DFT (PBEsol) gives GaAl4P4As (#8) a cell volume per atom of 20.9 Å³/atom.
HSE06 hybrid DFT predicts that a neutral In vacancy (V_In) (site 4 of 6) in In3NP2 (#8) (36-atom supercell, elemental reference states) (remark: doubtful: it includes the strain energy of another functional's geometry) has an energy of formation of 3.00 eV.
DFT (PBEsol) gives Bi substituting for Fe (site 1 of 3) in FeGa (R-3m) (1 in 13) a density of states N(E) averaged over approximately EF ± 0.4 eV of 0.713 states/eV per atom, a spin polarisation of the electronic states near the Fermi level of -47.03 %, a net spin magnetisation per cell of 23.21 μ_B and a highest spin magnetic moment among all atomic sites of 2.054 μ_B.
r2SCAN meta-GGA gives MgLa2Y (#12) a density of states N(E) averaged over approximately EF ± 0.4 eV of 1.185 states/eV per atom.